- triclinic BiW₂O₂Cl₈ (P-1, #2): r2SCAN+U+rVV10 formation enthalpy -1.29 eV/atom
- monoclinic Rb₂Hf₆O₁₃ (C2/m, #12): r2SCAN meta-GGA formation enthalpy -3.49 eV/atom